First-principles data

[r²SCAN+rVV10] alpha-cristobalite SiO₂ (101) surface carrying 4.9 × 10¹⁴ single silanols/cm², band of the rock of CH3 bonded to Si (the highest in wavenumber of 3 such; 3 modes per cell) at the reacting site before the step O-SiMe3* + Sn(NMe2)4 → O-Sn(NMe2)3* + SiMe3(NMe2) (earlier: SiMe3(NMe2) binds at O-H and loses NMe2 as HNMe2), 1.6 nm² surface cell (remark: such values missed their lab check in r2SCAN+rVV10): harmonic wavenumber of the band's lowest mode = 852 cm-1, harmonic wavenumber of the band's highest mode = 875 cm-1, harmonic wavenumber (as seen by a field normal to the surface) = 874 cm-1, harmonic wavenumber (as seen by a field parallel to the surface) = 856 cm-1